According to ωB97X-D3(BJ), gaseous SbCl3(SMe2)⁺ (doublet, in loosely held pieces, cation of: trichloro(dimethyl sulfide)antimony) has a minimum interatomic separation between Sb and Cl of 2.305 Å and a Sb–S distance of 4.180 Å.
According to PBE0-D3(BJ) on r2SCAN+rVV10 geometries, the reaction Zr-O + NH3 → Zr-NH2 + H-O of one molecule with one Zr-O bond in Zr2Al2O7 in non-crystalline form (for one 2.17 Å bond chosen for a low-energy transition state, attacked Zr bonded to 7 O, leaving O bonded to 1 Al and 2 Zr at 99° and 138° to that bond) (remark: a learned potential made the glass; the attacked bond doesn't fully break) has a theoretical Eg(Γ) at the transition state of 5.40 eV and a theoretical Γ–Γ gap of the periodic cell in the product configuration of 5.52 eV.